Calculated properties

compound  space group  system  method  remark  result
Ga(010) contact to ML PbI$_{2}$  -  -  r²SCAN+rVV10 with HSE06 band edges  this method failed a lab check: a barrier's change between two contacts, against spectra  electron barrier height -0.167 eV
Sr$_{2}$AuGa$_{3}$  P$\bar{6}$m2  Au-197 Mossbauer data  DFT (r2SCAN)  -  Mössbauer quadrupole splitting of gold 3.06 mm/s; Au-site V$_{zz}$ 28.8 ×10²¹ V/m²; quadrupole asymmetry parameter for gold 0.00
BiCr2GeO8  Cmmm  -  DFT (r2SCAN)  -  spin-wave exchange stiffness D 108 meV Å²; exchange stiffness parameter 1.7 pJ/m
hexagonal BaTiO$_{3}$  -  point defect La$_\text{Ba}$, Wyckoff site 2b, x = 0, y = 0, z = 0.25, growth conditions minimizing the defect formation energy  r²SCAN with HSE06 band edges  further charges may be stable; The perfect crystal gains by a distortion that a defect or a carrier set off in another calculation, so it is probably unstable at 0 K, and these numbers are for the undistorted form  E$_{form}$ (E$_{F}$ at midgap) -1.20 eV